First-principles data

wurtzite AlN with Li on 12.5% of the cation sites and Ta on 12.5% of the cation sites, stress-free, one quasi-random Al36Li6Ta6N48 cell / r2SCAN+rVV10 (remark: not checked against measurements) / a-axis length: 3.203 Å / c-axis lattice parameter: 4.867 Å
Ru(0001) with adsorbed cyclo-C(CHC)CCCHCH / RPBE//rev-vdW-DF2 (remark: the same calculation in rev-vdW-DF2 missed its lab check) / formation energy with CH4(g) and H2(g) as reference states: 9.87 eV
Si0.5Ge0.5(100)-(2×1), with one H on each dimer atom, after adsorbing 1.6 O per nm², 1.23 nm² cell / r2SCAN+rVV10 (remark: a rebuilt layer, which a real surface needn't reach; one random arrangement of the alloy; this method missed its lab check on level shifts) / E_HOMO of the slab (vs. vacuum level): -5.11 eV / E_LUMO − E_vac of the slab: -3.54 eV
aqueous [Mn(HO2)2(H2O2)(OH)(H2O)2] complex, octahedral, quintet, ligand bound by 2 O and 1 OH, protonated at O ×3 and coordinated O; ligand, in any protonation state: peroxide / B3LYP-D4/C-PCM with no outer waters / highest normal-mode frequency (harmonic): 3833 cm⁻¹
gas-phase reaction Al(C2H5)2(acac) → AlH(C2H5)(acac) + C2H4, acac: acetylacetonate / r2SCAN-D4//PBE0-D3(BJ) (remark: the same calculation in ωB97M-V missed its lab check on main-group barriers) / activation enthalpy at 298 K (one step): 206.6 kJ mol⁻¹
gaseous ZnFBr, name: bromofluorozinc / PBE0-D3(BJ)//ωB97X-D3(BJ) / vertical ionization energy: 11.22 eV
Ir atom inserted into amorphous HfO2, charge +3 e, most stable site in each amorphous cell, cell-averaged / r2SCAN (remark: a learned potential made the glass) / Bader charge on the Ir atom: 1.32 e / total magnetic moment: 0 Bohr magnetons
amorphous ternary oxide containing gallium and zinc in a mole ratio of 1 to 1, O atom (bonded to 1 Ga and 3 Zn; 3.41 Å from the defect) at an O vacancy (charge +2; the missing O was bonded to 2 Ga and 1 Zn; nearest metals Ga at 1.9 Å, Ga at 2.0 Å, Zn at 2.2 Å, Zn at 3.1 Å and Ga at 3.2 Å) / LAK on r2SCAN geometries (remark: such values missed their lab check; a learned potential made the glass) / ¹⁷O C_Q: 2.40 MHz
decomposition of chemisorbed or physisorbed Hf(NH)I2 to surface-bound Hf(NH)I and I on Hf/N-terminated HfN(100) / rev-vdW-DF2 (remark: this method puts whole depositions too far uphill; the program warned about an electronic state) / reaction energy E_rxn, non-interacting separate adsorbates: -0.03 eV
amorphous SiO2 with 4.1 OH per 100 Å² of surface, (cyclopentadienyl)tris(dimethylamido)hafnium adsorbed on a full inhibitor layer of benzotriazole (bound by benzotriazole + OH* → C6H4N3* + H2O; 2.1 per nm²), lateral cell area: 1.45 nm² / optB88-vdW//r2SCAN+rVV10 (remark: not checked against measurements; one patch of a glass that a learned potential made; the slab has a lower form) / molecular ΔE_ads (negative for binding): -1.36 eV
bixbyite In2O3, Si(In)-O(i) associate, charge +1, on the In site with 6 O at 2.13 to 2.23 Å, atom: In with 6 O at 2.11 to 2.51 Å, 3.2 Å from the defect / HSE06 ΔSCF on r2SCAN geometries (remark: such values missed their lab check, which had only other elements) / In 3d XPS chemical shift vs. the equivalent site in the defect-free crystal: 0.48 eV / In 3d core-level binding energy shift relative to the average over In sites in the perfect crystal: 0.50 eV
the reaction Ir(acac)(CO)* → Ir(CO)* + acac* on Ir(111), acac: acetylacetonate / RPBE//rev-vdW-DF2 (remark: the saddle has no imaginary mode on a rigid slab) / forward barrier Ea,fwd, referenced to the adsorbed reactant: 1.25 eV
the gas-phase ligand exchange SiF4 + AlH3 → SiHF3 + AlH2F / r2SCAN-D4//ωB97X-D3(BJ) (remark: not checked against measurements) / heat of reaction ΔH at 298 K: -43.0 kJ mol⁻¹
gas-phase reaction MoCl5(NCO) → MoCl5 + NCO / ωB97M-V//PBE0-D3(BJ) (remark: not checked against measurements; unsure, as CCSD(T) disagrees) / bond dissociation enthalpy, ΔH_298: 121.5 kJ mol⁻¹ / ΔG (298 K, 1 bar): 70 kJ mol⁻¹ / ΔG (500 K, 1 bar): 34 kJ mol⁻¹ / ΔG (700 K, 1 bar): -3 kJ mol⁻¹
the gas-phase reaction Ge(tBu)4 → GeH(tBu)3 + Me2C=CH2 / PBE0-D3(BJ) (remark: not checked against measurements) / enthalpy of activation at 298 K (one step): 374.1 kJ mol⁻¹ / one-step entropy change on activation at 298 K and 1 bar: 44 J/(mol K)
bare W(110) surface versus an amorphous Si3N4 surface with 4.3 NH2 per nm² and 4.3 NH per nm², initial uptake of MoCl5 after the inhibitor benzenethiol (100 Pa; a layer with a one-molecule gap in each cell wherever it stays), precursor pressure at the surface 10 Pa / transition-state theory on r2SCAN+rVV10 (no better than guessing on published processes) (remark: this method missed its lab check on sticking probabilities; first steps on ideal surfaces, not a film's selectivity; one patch of a glass that a learned potential made; the slab has a lower form; this approach missed its lab check on selectivity; uptake on Si3N4 may be too high; uptake on W(110) is rough) / log10 of the relative uptake rate on W(110) versus Si3N4 at 250 °C: 0.0 / log10 of the relative uptake rate on W(110) versus Si3N4 at 400 °C: 0.1 / log10 of the relative uptake rate on W(110) versus Si3N4 at 550 °C: 1.4